Simulation summary

Y2Hf2O7 pyrochlore, -2% biaxial strain in the (001) plane | MACE-MPA-0+D3(BJ) (machine-learned potential) | total energy per atom referenced to zero strain 12.78 meV atom⁻¹ | mean in-plane stress σ∥ (positive = tensile) -8.079 GPa
orthorhombic Ti2NbVO8 (Immm, No. 71) | WC | net magnetization 0.17 μB/atom